Calculated properties

calcium magnesium oxide (#152); r²SCAN+D3(BJ)-ATM; lowest Γ-point phonon frequency excluding acoustic modes (imaginary reported as negative): 40.90 cm⁻¹; mean electronic dielectric constant ε_∞: 3.099; directionally averaged long-wavelength refractive index: 1.760; optical anisotropy Δn (n_e − n_o): 0.006
BaPtTe6 (P-1); SevenNet-l3i5 (machine-learned potential); lowest Γ-point phonon frequency excluding acoustic modes (imaginary reported as negative): 17.58 cm⁻¹
Rb2CdZnP2 (P-6m2); PET-MAD-S 1.6+D3(BJ) (machine-learned potential); lowest Γ-point phonon frequency excluding acoustic modes (imaginary reported as negative): 53.66 cm⁻¹
Hf3W2 (#166), in the Ta3W2 lattice; HSE; lowest Γ-point phonon frequency excluding acoustic modes (imaginary reported as negative): 109.4 cm⁻¹
InGa2P2As (#119), P = 1.5 GPa; GGA-PBEsol; lowest Γ-point phonon frequency excluding acoustic modes (imaginary reported as negative): 68.02 cm⁻¹; directionally averaged lattice thermal conductivity κ_L at 300 K: 33.01 W/(m·K); κ_ph(300 K) perpendicular to the c axis: 35.55 W/(m·K); average lattice thermal conductivity of the isotopically pure crystal at 300 K: 33.52 W/(m·K)
B6P2AsSb3 (#156), biaxial ε_∥ = -0.8%, (10-10) plane; PET-MAD-S 1.6 (machine-learned potential); lowest Γ-point phonon frequency excluding acoustic modes (imaginary reported as negative): 64.91 cm⁻¹
CdAl4As4Te (#160); PET-OMat-S (machine-learned potential); lowest Γ-point phonon frequency excluding acoustic modes (imaginary reported as negative): 29.62 cm⁻¹; directionally averaged lattice thermal conductivity κ_L at 300 K: 8.097 W/(m·K); κ_ph(300 K) perpendicular to the c axis: 10.86 W/(m·K); lattice thermal conductivity κ_L along c at 300 K: 2.581 W/(m·K); average lattice thermal conductivity of the isotopically pure crystal at 300 K: 8.125 W/(m·K)
Sc2PdSi2 (P4/mbm); PET-OMAD-S (machine-learned potential); lowest Γ-point phonon frequency excluding acoustic modes (imaginary reported as negative): 85.97 cm⁻¹
ordered AlP0.4As0.6 (#44); r²SCAN; lowest Γ-point phonon frequency excluding acoustic modes (imaginary reported as negative): 83.88 cm⁻¹; directionally averaged lattice thermal conductivity κ_L at 300 K: 47.47 W/(m·K); average lattice thermal conductivity of the isotopically pure crystal at 300 K: 47.47 W/(m·K)
ordered Sn0.5Ge0.5 (#44), +2.25% shear deformation between [010] and [100]; r²SCAN; lowest Γ-point phonon frequency excluding acoustic modes (imaginary reported as negative): 37.37 cm⁻¹
Cs2RbPF6 (#225); PET-MAD-S 1.6 (machine-learned potential); lowest Γ-point phonon frequency excluding acoustic modes (imaginary reported as negative): -164.5 cm⁻¹
barium metaniobate (#12); PET-MAD-S 1.6 (machine-learned potential); lowest Γ-point phonon frequency excluding acoustic modes (imaginary reported as negative): 83.95 cm⁻¹